Crystal  System  Method  Remark  Result
gaseous SeO⁻  doublet, anion of: selenium monoxide  ωB97X-D3(BJ)  -  R_Se–O 1.714 Å
rhombohedral yttrium oxyfluoride  nitrogen interstitial (N_i)  r²SCAN  the spin is unsure; a lower state may be missing; the guest may have taken a host atom's site  N_unpaired (q = -3) 0.0